Simulation summary

Q: What does an independent-particle absorption spectrum (r²SCAN+D4, shifted to HSE06's gap) give for NbOBr2 (Imm2, No. 44)?
A: The high-frequency dielectric constant ε_∞ in the independent-particle approximation is 5.15 and the calculated blueshift of the optical absorption onset from the electronic band gap is 0.38 eV.

Task: estimate the r²SCAN+rVV10 result for Rb2YInF6 (Fm-3m, No. 225).
Answer: theoretical density 3.91 g/cm3, formation energy with respect to competing phases 164 meV per atom and cohesion energy 4.66 eV/atom

Task: estimate the r2SCAN result for NaSn3As4 (R-3m).
Answer: E_f -0.16 eV/atom

Q: What does a learned potential, on a structure that the potential relaxed and DFT didn't give for Li2TcRu2Ir3 (P-6m2, No. 187)?
A: The mean atomic volume of the structure optimised with a machine-learned potential and not with DFT is 13.58 Å^3/atom, the MLIP formation energy (MLIP-relaxed structure, no DFT relaxation) is -0.078 eV/atom and the energy relative to competing phases from a machine-learning potential, on a geometry optimized with the potential but not with DFT is 91 meV per atom.

Task: estimate the r²SCAN with spin-orbit coupling result for NaPbBi (P-6m2, No. 187).
Answer: r2SCAN average energy separation of spin-split bands at the Fermi level 170 meV

Q: What does r2SCAN give for alpha-Li3BN2?
A: The m*_DOS,e is 1.74 m_e, the smallest principal value of the conduction-band effective mass tensor is 0.59 m_e, the effective electron mass m_n* in the direction of largest mass is 0.86 m_e, the energy of the next band above the CBM at the same k-point, relative to the CBM is 0.34 eV, the density of states effective mass of holes m_dh is 5.35 m_e and the lowest hole effective mass in any crystal direction is 0.99 m_e.

Q: What does LAK give for LiMg8Ag7Sb8 (I-4m2)?
A: The V/N is 23.7 Å^3/atom.

Q: What does PBEsol give for Y2ScIrCl3 (P21/m)?
A: The theoretical density is 5.05 g/cm3 and the electronic DOS g(E_F) is 0.49 per eV per atom.

Task: estimate the r²SCAN+rVV10 result for Ge3(PO4)Cl3 (R3, No. 146).
Answer: E_f -1.48 eV/atom

Task: estimate the HSE06 result for NaLi2Br3 (Cmc21, No. 36).
Answer: calculated direct band gap 5.66 eV

Task: estimate the r2SCAN result for Sc2GeB2 (Cmmm, No. 65).
Answer: V/N 13.2 Å^3/atom

Q: What does HSE06 give for Ba(N3)2 (C2/m)?
A: The static ε_r is 7.0.
As measured, Ba(N3)2 (P21/m) has a static permittivity of 7.7.

Q: What does r²SCAN+rVV10 give for Ag2ZnBr3Cl (Pmn21, No. 31)?
A: The V/N is 27.0 Å^3/atom.

Q: What does DD-r²SCANH give for Na5(CN2)2(N3) (I4/mmm, No. 139)?
A: The calculated band-gap energy is 5.88 eV.

Task: estimate the HSE06 result for CeBiO3(IO3) (Pca21, No. 29).
Answer: calculated direct band gap 2.83 eV and calculated band-gap energy (incl. SOC) 2.58 eV

Task: estimate the r2SCAN result for AlGeF5 (P21, No. 4).
Answer: E_f -3.07 eV/atom